Simulation summary

Formula & Space group & Theory & E$_f$ [eV atom⁻¹] \\
\hline
Cd3In2S6 & P3m1 & r2SCAN+rVV10 & -0.72 \\
CuNi9O10 & P-1 & r2SCAN+U & -1.17 \\